DFT results

We ran EAM (force field) on Ti4 W1 (C2/m) and found that its incompressibility is 137 GPa. We ran GGA-PBEsol on Ba1 Ge1 P1 Ru2 (I4mm) and found that its incompressibility is 80 GPa.